[HSE06-D3(BJ)//r²SCAN+rVV10] α-cristobalite SiO2(101) with 4.9 single silanols per nm², reaction O-SiH(NMe2)2* + NH2 → O-SiH(NMe2)(NMeCH2)* + NH3 (hydrogen abstraction by a radical; following O-H* + SiH(NMe2)3 → O-SiH(NMe2)2* + HNMe2; the grafted Si is bonded to one O of the surface), 1.63 nm² cell (remark: not checked against measurements; depends by tenths of an eV on whether the radical is hydrogen-bonded; depends on whether the radical takes a hydrogen bond): forward barrier from the adsorbed state = 0.24 eV, ΔE‡ relative to separated reactants = 0.01 eV, transition-state energy relative to the adsorbed products = 0.87 eV, effective activation barrier E_eff (maximum height of any state above any preceding state, desorption included) = 0.24 eV
[r²SCAN+rVV10] Cl-passivated Si(001)-(2×1) with rebonded SB step edges, reaction SiH4(g) + Cl* → SiH3* + HCl(g) (exchange with a surface group; the two bonds swap partners) at a surface Si atom that is rebonded to a step, 4.73 nm² slab cell (remark: not checked against measurements): E_a (relative to the adsorbed state) = 1.86 eV, apparent activation energy (TS relative to the separated reactants) = 1.61 eV, barrier for the back reaction of the adsorbed products = 1.07 eV, ΔE‡_overall, largest rise from any state to a subsequent one, desorption step included = 1.86 eV
[ωB97M-V//r²SCAN+rVV10] Si₃N₄(0001) (β phase) covered by NH₂ at 6.0 per nm² and NH at 6.0 per nm², etch step (*N)SiF3 + H2O(g) + H2O(g) → *NH + H2O(g) + SiF3(OH)(g) (H2O breaking the last Si-N back bond, with a second H2O as the proton's relay; once the site has reacted with 2 HF; the site also has a dative bond), lateral cell area of 1.50 nm² (remark: r2SCAN+rVV10 missed its lab check on barriers; a higher saddle may lie on the way; other bonds change too; the reference surface relaxed to a lower form): activation energy E_a, referenced to the adsorbed state = 1.20 eV, energy of the transition state relative to the isolated reactants = 0.12 eV